DFT results

[r2SCAN+rVV10] Y2PbTe4 (Pnma) (remark: with spin-orbit coupling): E_compound − E_competing phases = 42 meV atom⁻¹
[r2SCANh] Zr8GaBi15O40 (P1) (remark: with spin-orbit coupling): E_compound − E_competing phases = 84 meV atom⁻¹
[HSE06] Ga5Bi3O12 (Ia-3d) (remark: with spin-orbit coupling): E_compound − E_competing phases = 54 meV atom⁻¹
[r²SCAN] W4Re (Fmmm) (remark: with spin-orbit coupling): E_compound − E_competing phases = 54 meV atom⁻¹
[r²SCAN] AuNb (Cmme) (remark: with spin-orbit coupling): E_compound − E_competing phases = 51 meV atom⁻¹
[r²SCAN] Zn2Cd2KP3 (R-3m): E_compound − E_competing phases = 67 meV atom⁻¹, cohesive energy E_c = 2.31 eV/atom
[r²SCAN] cubic PbHfO3 (Pm-3m) (remark: with spin-orbit coupling): E_compound − E_competing phases = 81 meV atom⁻¹
[r²SCAN] Pt3Ag2 (R-3m): E_compound − E_competing phases = 52 meV atom⁻¹, cohesive energy E_c = 4.57 eV/atom, density of states at the Fermi level = 0.87 per eV per atom
[r2SCAN+rVV10] Mo2ScO6 (P2_1/c): E_compound − E_competing phases = 21 meV atom⁻¹, density of states at the Fermi level = 0.32 per eV per atom
[r2SCAN+rVV10] Pt3La2Ge (Pmm2) (remark: with spin-orbit coupling): E_compound − E_competing phases = 56 meV atom⁻¹
[r2SCAN+rVV10] Tl2PdAs (R3m) (remark: with spin-orbit coupling): E_compound − E_competing phases = 78 meV atom⁻¹
[r²SCAN] InY2 (P6_3/mmc): E_compound − E_competing phases = -3 meV atom⁻¹, density of states at the Fermi level = 0.60 per eV per atom